- C11H8BrN3O3 (P21): r2SCAN+rVV10 electron effective mass along b 34 m_0
- Na$_2$Li$_2$TcO$_4$ (C2/m, No. 12): r²SCAN electron effective mass along a 18 m_0, electron effective mass along b 35 m_0
- TiTaVO$_6$ (P4$_2$nm, No. 102): r2SCAN+U electron mass m* in the basal (ab) plane 6.8 m_0, electron effective mass along the c axis 4.1 m_0
- RbNa$_2$GaO$_3$ (Cmcm, No. 63): r²SCAN electron effective mass along the c axis 0.35 m_0, electron effective mass along a 0.37 m_0, electron effective mass along b 0.40 m_0
- InNbO$_4$ (Pnc2, No. 30): r²SCAN electron effective mass along b 2.1 m_0, electron effective mass along the c axis 3.6 m_0, electron effective mass along a 4.9 m_0
- TlBa$_2$MnCl$_8$ (P-1, No. 2): r2SCAN+U+rVV10 electron mass 20° off the [01−1] direction 16 m_0, electron effective mass along a direction 15° from [100] 23 m_0, electron mass 14° off the [011] direction 31 m_0
- V(CO$_3$)$_2$ (I-42d, No. 122): r2SCAN+U electron mass m* in the basal (ab) plane 1.3 m_0, electron effective mass along the c axis 1.2 m_0
- AcBeZrN$_3$ (P2$_1$/m, No. 11): r²SCAN electron effective mass along b 0.31 m_0, electron m* at 7° relative to the c axis 0.57 m_0, m$_e$* at 7° from the (100) plane normal 1.6 m_0